Formula & Space group & System & Theory & Remark & Result \\
\hline
In1 Li5 N2 Te1 & P4/mmm, tetragonal & - & HSE06 & - & calculated lowest direct bandgap 1.827 eV \\
Hf1 O8 Si1 Zr2 & I-4, tetragonal & - & WC & - & directionally averaged hole effective mass (harmonic mean) 2.041 m_e \\
ordered Sc0.5In0.25Al0.25N & P3m1, trigonal & - & PET-OMat-S (machine-learned potential) & without LO-TO splitting & top zone-centre optical mode 707 1/cm \\
ordered In0.25Ga0.25Al0.5N & Cm, monoclinic & (001) biaxial strain, ε = -0.8% & PBE & - & longest Al–X distance (X = first-shell neighbor) 1.971 Å; relative change in the (001) interplanar spacing 0.608 % \\
N5 Nb2 Ru2 Zr1 & Imm2, orthorhombic & P = 10 GPa & r2SCAN & - & near-Fermi-level density of states (DOS, window half-width ≈ 0.2 eV) 0.436 states/eV per atom \\
Al1 O3 Ti1 & P3m1, trigonal & - & PBE & doubtful & near-Fermi-level density of states (DOS, window half-width ≈ 0.2 eV) 0.225 states/eV per atom; spin polarisation of the electronic states near the Fermi level 94.43 % \\
Mg1 Pb1 & P63/mmc, hexagonal & - & PBEsol & - & near-Fermi-level density of states (DOS, window half-width ≈ 0.2 eV) 0.501 states/eV per atom; average vF 8.315 10⁵ m/s; direction-averaged ωp 6.892 eV; ab-plane unscreened plasma frequency 6.941 eV; c-axis Drude plasma frequency 6.793 eV; direction-averaged ρλ 10.55 10⁻¹⁶ Ω m² \\
Cr3 Fe3 Ge2 & Amm2, orthorhombic & +4.5% [100]/[010] shear strain & PBEsol & - & mean NN distance 2.463 Å; shortest Cr nearest-neighbour distance 2.434 Å; longest Cr–X distance (X = first-shell neighbor) 2.662 Å \\
ordered Hg0.5Zn0.5Se0.5Te0.25S0.25 & P3m1, trigonal & - & PET-MAD-S 1.6 (machine-learned potential) & without LO-TO splitting & top zone-centre optical mode 297 1/cm \\
α-cristobalite germanium dioxide & - & (001) biaxial strain, ε = +2.4% & PBEsol & - & lowest zone-centre optic mode frequency (negative when imaginary) 67.65 1/cm \\
SnGeSi & Pmm2 & +0.75% uniaxial strain along [001] & PET-OMAD-S (machine-learned potential) & - & volume 25.4 Å³ per atom \\
WMoAl10 & P312 & -1% uniaxial strain along [11-20] & PBE & - & average transverse strain 0.186 % \\